First-principles data

Q: What does HSE06 give for In substituting for Sn in Pb5Sn2Se7 (P-1) (1 in 4) (remark: doubtful: it includes the strain energy of another functional's geometry)?
A: The substitution energy is -0.08 eV.

Q: What does PBEsol give for nitrogen-site carbon in Ba4N2F (R-3m) (site fraction 1/8)?
A: The substitution energy is 3.26 eV.

Q: What does r2SCAN+SOC give for silicon-site zinc in Ca4Al3Si (Pmm2) (site fraction 1/4) (remark: doubtful: it includes the strain energy of another functional's geometry)?
A: The substitution energy is 0.82 eV.

Q: What does LDA give for palladium-site platinum in PdAl (P213) (site fraction 1/16) (remark: doubtful: it includes the strain energy of another functional's geometry)?
A: The substitution energy is -0.33 eV.

Task: estimate the PBEsol result for Bi substituting for Zr (4-fold site) in Zr3TiO8 (Fmm2) (1 in 6) (remark: doubtful: it relaxed to a cell whose proportions differ from the given one's by over 8%).
Answer: substitution energy 8.06 eV

Task: estimate the PET-OMAD-S (machine-learned potential) result for nitrogen-site carbon (site 1 of 4) in ScAlN2 (C2/m) (site fraction 1/16).
Answer: substitution energy 3.91 eV

Task: estimate the PET-OMat-S (machine-learned potential) result for tin-site antimony in In2SnTeO8 (Cmmm) (site fraction 1/4).
Answer: substitution energy 0.57 eV

Task: estimate the r2SCAN result for Ag substituting for Sn in 2H-SnS2 (P-3m1) (1 in 9) (remark: doubtful: it includes the strain energy of another functional's geometry).
Answer: substitution energy 2.97 eV

Q: What does HSE06 give for As substituting for S in MgCd2HgS4 (I-42m) (1 in 16) (remark: doubtful: the run may have ended in a false, metastable or unconverged electronic or spin state)?
A: The substitution energy is 2.63 eV.

Q: What does HSE06 give for W substituting for Sc in Sc2IrCu (Fm-3m) (1 in 16) (remark: doubtful: it includes the strain energy of another functional's geometry)?
A: The substitution energy is 2.51 eV.

Task: estimate the HSE06 result for palladium-site zinc (4-fold site) in LaPd2Al2 (P4/nmm) (site fraction 1/16) (remark: doubtful: it includes the strain energy of another functional's geometry).
Answer: substitution energy 1.29 eV

Q: What does HSE06 give for silicon-site antimony (site 3 of 5) in Si5C (P2/m) (site fraction 1/20)?
A: The substitution energy is 0.91 eV.

Q: What does PET-MAD-S 1.6 (machine-learned potential) give for antimony-site phosphorus (site 3 of 3) in InGa4As2Sb3 (R3m) (site fraction 1/9)?
A: The substitution energy is -0.27 eV.

Q: What does HSE06 give for oxygen-site chlorine (site 2 of 4) in IrBi3O7 (Cmcm) (site fraction 1/28)?
A: The substitution energy is 1.23 eV.

Q: What does r2SCAN+SOC give for Na substituting for Cu in CaCuO2 (P4/mmm) (1 in 8)?
A: The substitution energy is -0.66 eV.

Task: estimate the HSE06 result for C substituting for N in Zr2VPdN (P4/mmm) (1 in 6) (remark: doubtful: the cells may be in different spin or electronic states, so their differences needn't come from the stated change).
Answer: substitution energy -0.34 eV

Q: What does PET-OMat-S (machine-learned potential) give for aluminum-site lead in β1-Cu3Al (site fraction 1/8)?
A: The substitution energy is 2.11 eV.

Task: estimate the PBEsol result for I substituting for Te in a sheet of Ga2S2Te (1 in 12).
Answer: substitution energy -0.59 eV

Task: estimate the PBEsol result for Nb substituting for Zr (4-fold site) in Zr3Ge2 (P4/mbm) (1 in 18).
Answer: substitution energy 0.46 eV

Q: What does r2SCAN+SOC give for tantalum-site lead in hexagonal tantalum heminitride (P-31m) (site fraction 1/18) (remark: doubtful: it includes the strain energy of another functional's geometry)?
A: The substitution energy is 5.05 eV.

Task: estimate the optPBE-vdW result for Te substituting for Cl (2-fold site) in TaOCl2Br (C2/m) (1 in 12).
Answer: substitution energy 2.86 eV

Q: What does r2SCAN give for gold-site palladium (next to 6 Al and 3 Sc) in ScAuAl (P-62c) (site fraction 1/12)?
A: The substitution energy is -0.41 eV.

Q: What does r2SCAN give for Si substituting for Al (site 3 of 3) in GaAlAs2 (P3m1) (1 in 9)?
A: The substitution energy is 2.16 eV.

Task: estimate the HSE06 result for niobium-site gold in Ba3SrNb2O9 (P-3m1) (site fraction 1/4) (remark: doubtful: two programs disagree under PBEsol).
Answer: substitution energy 11.53 eV

Q: What does PBEsol+D3(BJ) give for gallium-site indium (site 2 of 6) in Ga3P2As (P3m1) (site fraction 1/24) (remark: doubtful: it includes the strain energy of another functional's geometry)?
A: The substitution energy is 0.52 eV.

Q: What does vdW-DF-cx give for As substituting for Au in TiAu4 (C2/m) (1 in 24) (remark: doubtful: it includes the strain energy of another functional's geometry)?
A: The substitution energy is 1.11 eV.

Task: estimate the PBEsol result for phosphorus-site silicon in NiAs-type aluminum monophosphide (P63/mmc) (site fraction 1/24).
Answer: substitution energy 1.81 eV

Task: estimate the r2SCAN+D4 result for selenium-site antimony in Ga2Se2Te (I41md) (site fraction 1/12) (remark: doubtful: it includes the strain energy of another functional's geometry).
Answer: substitution energy 2.01 eV

Q: What does HSE06 give for nitrogen-site oxygen (site 2 of 2) in Zr4InN3 (P63/mmc) (site fraction 1/18)?
A: The substitution energy is -0.91 eV.

Q: What does PET-OMat-S (machine-learned potential) give for Sn substituting for Au in purple plague (AuAl2) (Fm-3m) (1 in 16)?
A: The substitution energy is 1.82 eV.

Q: What does vdW-DF3-opt2 give for aluminum-site thallium in TiNi2Al (P63/mmc) (site fraction 1/8)?
A: The substitution energy is 2.17 eV.

Task: estimate the LDA result for potassium-site lead in KTaO3 (potassium metatantalate) (Pm-3m) (site fraction 1/8) (remark: doubtful: it includes the strain energy of another functional's geometry).
Answer: substitution energy 2.51 eV